Computed values

Ba4CuAuAs2 in No. 129, 2 + 2 superlattice by r²SCAN => formation enthalpy -0.93 eV/atom
ZrTaV2Ge2 in No. 99 by PET-OMat-S (machine-learned potential) => formation enthalpy -0.53 eV/atom
ditungsten boride (W2B) in No. 60 by r²SCAN => formation enthalpy -0.10 eV/atom; vs experiment: W2B (tetragonal, I4/mcm): formation enthalpy -66.9 kJ/mol (298 K)
Rh3Fe in P63/mmc by r²SCAN (remark: doubtful) => formation enthalpy -0.08 eV/atom
ordered Ta0.5Nb0.5FeNi2 in No. 123, 1 + 1 superlattice by OFR2 (remark: doubtful: it includes the strain energy of another functional's geometry) => formation enthalpy -0.20 eV/atom
LaFePdSb2 in No. 129 by WC (remark: doubtful: it includes the strain energy of another functional's geometry) => formation enthalpy -0.67 eV/atom
Hf2RuRh in P4/mmm, 1 + 1 superlattice by GGA-PBEsol => formation enthalpy -0.80 eV/atom
Nb6GaPt in No. 200 by PET-OMAD-S (machine-learned potential) => formation enthalpy -0.33 eV/atom